Calculated properties

Calculations on FeAlVO5 [C2/c, monoclinic] with a test of r2SCAN+U's magnetic order (no splitting calculated) (remark: not an altermagnet) yield a mean altermagnetic splitting in HSE06 of 0.000 eV.